| compound | symmetry | functional | remark | top zone-centre optical mode [cm^-1] |
|---|---|---|---|---|
| YAgSnTe₃ | No. 11 | DFT-PBEsol | without LO-TO splitting | 169 |
| ZnSbI | No. 63 | rVV10 | without LO-TO splitting | 210 |